DFT results

crystal & space group & system & method & remark & result \\
\hline
Sc2InAl2N5 & Imm2 & - & LC-ωPBE & - & theoretical largest energy gap near the Fermi level 7.586 eV; theoretical HOMO-LUMO gap 7.586 eV \\
ScTiAg4 & P4/mmm & - & PBEsol & without LO-TO splitting & top zone-centre optical mode 233 cm⁻¹ \\
KTl2Br3 & C2/m & - & LDA & - & theoretical largest energy gap near the Fermi level 2.712 eV; theoretical HOMO-LUMO gap 2.712 eV \\
Ta2V3Ni & R-3m & neutral vanadium-site vacancy, calculated in a cell of 24 atoms & PBEsol & - & density of states within about 0.4 eV of the Fermi energy 1.162 states/eV per atom \\
NaAlSe2 & C2/m & neutral Al vacancy, 32-atom cell & HSE06 & - & theoretical largest energy gap near the Fermi level 1.828 eV; theoretical HOMO-LUMO gap 0.829 eV; net magnetic moment of the simulation cell (spin only) 1 μ_B; highest spin moment of any atom 0.239 μ_B \\
LiLuTe2 & R-3m & - & LDA & doubtful: it includes the strain energy of another functional's geometry & ΔHf -1.23 eV/atom \\
pyrite-type CdO2 & - & - & DD-r2SCANH & - & theoretical VBM–CBM gap 3.97 eV \\
Sr2PdAl & R3m & (11-20) facet, t_film = 8.7 Å & HSE06 & doubtful & density of states within about 0.2 eV of the Fermi energy 0.813 states/eV per atom \\
LaHfAu2Ga2 & P-6m2 & (11-20) surface, 6.7 Å film & SG4 & - & density of states within about 0.2 eV of the Fermi energy 0.844 states/eV per atom \\
InHBr & C2/m & (001) surface, 8.9 Å film & r2SCAN & - & surface formation energy 0.07 J m⁻² \\
Sr2PdGa3 & P-6m2 & neutral gallium on the palladium site, calculated in a cell of 24 atoms & LDA & - & density of states within about 0.4 eV of the Fermi energy 0.565 states/eV per atom \\
HfTi2O6 & P1 & neutral oxygen-site vacancy (site 1 of 6), calculated in a cell of 36 atoms & PBEsol & - & highest spin moment of any atom 0.334 μ_B \\
La4Cu2O & I4/mmm & - & r2SCAN & - & unit cell dimension a 4.992 Å; length of lattice vector c 14.36 Å; mass per unit volume 6.485 g/cm3; average nearest-neighbor distance 2.634 Å; minimum interatomic distance 2.496 Å \\
Nb4Pt5Sn5 & I-4 & neutral platinum-site vacancy (8-fold site), 28-atom host supercell, chemical potentials taken from the elemental phases & MACE-MPA-0 (machine-learned potential) & - & E_form 3.42 eV \\
Ti2V2N & P4/mmm & - & HSE06 & - & θD from elastic constants 616.6 K \\
TlMo2O2Cl7 & Pmmn & - & DD-RSH-CAM & - & highest spin moment of any atom 1.002 μ_B \\